Computed values

## rhombohedral TiPbH₄ (R3̄m)
DFT-PBEsol results
calculated density: 6.771 g cm⁻³
mean nearest-neighbour distance: 1.966 angstrom
length of lattice vector a: 3.229 angstrom
unit-cell edge length c: 21.11 angstrom
mean Pb-site bond distance (CN = 8): 2.677 angstrom

## NaLi2Ba3SbBi2 (Cm)
DFT-PBEsol results
calculated density: 5.511 g cm⁻³
mean nearest-neighbour distance: 3.258 angstrom
length of lattice vector a: 16.42 angstrom
b: 10.02 angstrom
unit-cell edge length c: 8.323 angstrom
lattice parameter β (conventional cell): 119.5 degrees

## Mg3ZnSTe3 (R3m)
DFT-r2SCAN results
calculated density: 3.901 g cm⁻³
mean nearest-neighbour distance: 2.614 angstrom
length of lattice vector a: 4.357 angstrom
mean Mg-site bond distance (CN = 4): 2.684 angstrom

## hexagonal LiMg₇ (P6̄m2)
DFT-r2SCAN results
calculated density: 1.672 g cm⁻³
mean nearest-neighbour distance: 3.113 angstrom
length of lattice vector a: 6.343 angstrom
unit-cell edge length c: 5.048 angstrom
mean Li-site bond distance (CN = 12): 3.138 angstrom

## trigonal Sn₃Ge₂C₇ (P3m1)
DFT-r2SCAN results
calculated density: 6.089 g cm⁻³
mean nearest-neighbour distance: 1.865 angstrom
length of lattice vector a: 3.343 angstrom
unit-cell edge length c: 16.50 angstrom
mean C-site bond distance (CN = 4): 1.990 angstrom

## monoclinic LaAcBa₂O₄I₂ (Cm)
DFT-HSE06 results
calculated density: 5.866 g cm⁻³
mean nearest-neighbour distance: 2.661 angstrom
length of lattice vector a: 12.30 angstrom
b: 12.25 angstrom
unit-cell edge length c: 7.810 angstrom
lattice parameter β (conventional cell): 112.9 degrees

## YSe (Pm-3m)
DFT-PBEsol results
calculated density: 6.509 g cm⁻³
length of lattice vector a: 3.499 angstrom
mean Y-site bond distance (CN = 8): 3.030 angstrom

## orthorhombic CoPd₂K₂S₄ (Fmmm), AFM, alternating (100) planes
DFT-PBEsol results
calculated density: 3.989 g cm⁻³
mean nearest-neighbour distance: 2.484 angstrom

## Sr2IrPt (R3m)
DFT-r2SCAN results
calculated density: 6.840 g cm⁻³
mean nearest-neighbour distance: 2.866 angstrom
length of lattice vector a: 4.407 angstrom
unit-cell edge length c: 24.36 angstrom
mean Pt-site bond distance (CN = 3): 2.545 angstrom

## monoclinic CdAg₂SiSTe₃ (Cm), Cm ordering, 50% unlike pairs
DFT-HSE06 results
calculated density: 5.452 g cm⁻³
mean nearest-neighbour distance: 2.466 angstrom
length of lattice vector a: 11.86 angstrom
b: 8.902 angstrom
unit-cell edge length c: 8.904 angstrom
lattice parameter β (conventional cell): 91.42 degrees

## tetragonal Ni₅Ag₂ (I4/mmm)
DFT-r2SCAN results
calculated density: 9.701 g cm⁻³
mean nearest-neighbour distance: 2.482 angstrom
length of lattice vector a: 2.636 angstrom
unit-cell edge length c: 25.09 angstrom
avg. 1NN shell distance (Ni site): 2.568 angstrom

## trigonal VLiCs₂I₆ (P3̄m1)
DFT-r2SCAN results
calculated density: 4.483 g cm⁻³
mean nearest-neighbour distance: 3.070 angstrom
length of lattice vector a: 8.186 angstrom
unit-cell edge length c: 6.926 angstrom
mean V-site bond distance (CN = 6): 2.798 angstrom

## CaLa2O4 (Fd-3m)
DFT-r2SCAN results
calculated density: 4.862 g cm⁻³
mean nearest-neighbour distance: 2.392 angstrom
length of lattice vector a: 10.14 angstrom
mean La-site bond distance (CN = 6): 2.438 angstrom

## CoPtNi2Cu4 (I4mm)
DFT-PBEsol results
calculated density: 11.28 g cm⁻³
mean nearest-neighbour distance: 2.499 angstrom
length of lattice vector a: 3.576 angstrom
unit-cell edge length c: 14.40 angstrom
avg. 1NN shell distance (Cu site): 2.643 angstrom

## monoclinic Os₃Ba₂O₈ (C2/m)
DFT-r2SCAN results
calculated density: 8.185 g cm⁻³
mean nearest-neighbour distance: 2.085 angstrom
length of lattice vector a: 11.73 angstrom
b: 6.501 angstrom
unit-cell edge length c: 5.546 angstrom
lattice parameter β (conventional cell): 111.0 degrees

## triclinic C₇H₁₀Se₅ (P1)
r²SCAN+rVV10 results
calculated density: 2.861 g cm⁻³
mean nearest-neighbour distance: 1.294 angstrom
length of lattice vector a: 6.021 angstrom
b: 6.987 angstrom
avg. 1NN shell distance (Se site): 1.803 angstrom

## rhombohedral Sb₄S₃ (R3̄m)
r²SCAN+rVV10 results
calculated density: 5.230 g cm⁻³
mean nearest-neighbour distance: 2.768 angstrom
length of lattice vector a: 4.022 angstrom
avg. 1NN shell distance (Sb site): 2.812 angstrom

## cubic InRu₂Pa (Fm3̄m), (001)-plane biaxial strain: +1.6%
DFT-PBEsol results
calculated density: 12.51 g cm⁻³
mean nearest-neighbour distance: 2.870 angstrom
shortest Pa–neighbor distance in the first coordination shell: 2.870 angstrom
longest center-to-vertex distance in the Pa coordination polyhedron: 2.870 angstrom
lattice strain perpendicular to the (001) planes: -1.996 %

## Be2Zn5S5Se2 (R3m)
DFT-r2SCAN results
calculated density: 4.146 g cm⁻³
mean nearest-neighbour distance: 2.265 angstrom
length of lattice vector a: 3.765 angstrom
unit-cell edge length c: 64.92 angstrom
mean Be-site bond distance (CN = 4): 2.232 angstrom

## monoclinic MoMgSe₄ (P2/c)
DFT-r2SCAN results
calculated density: 5.120 g cm⁻³
mean nearest-neighbour distance: 2.456 angstrom
length of lattice vector a: 5.875 angstrom
b: 7.649 angstrom
unit-cell edge length c: 6.294 angstrom
lattice parameter β (conventional cell): 90.15 degrees

## tetragonal SnAl₈ (I4/mmm)
DFT-r2SCAN results
calculated density: 3.592 g cm⁻³
mean nearest-neighbour distance: 2.792 angstrom
length of lattice vector a: 8.830 angstrom
unit-cell edge length c: 3.967 angstrom
mean Sn-site bond distance (CN = 12): 2.967 angstrom

## SnSiAs2 (I-42d)
DFT-r2SCAN results
calculated density: 5.060 g cm⁻³
mean nearest-neighbour distance: 2.504 angstrom
length of lattice vector a: 6.798 angstrom
unit-cell edge length c: 8.426 angstrom
mean Sn-site bond distance (CN = 4): 2.930 angstrom

## Mo2As2P (Cm)
DFT-r2SCAN results
calculated density: 7.268 g cm⁻³
mean nearest-neighbour distance: 2.427 angstrom
length of lattice vector a: 18.13 angstrom
b: 3.384 angstrom
unit-cell edge length c: 5.868 angstrom
lattice parameter β (conventional cell): 108.9 degrees

## BaSrZrTaO6 (P42/mmc)
DFT-r2SCAN results
calculated density: 7.047 g cm⁻³
mean nearest-neighbour distance: 2.200 angstrom
length of lattice vector a: 5.825 angstrom
unit-cell edge length c: 8.238 angstrom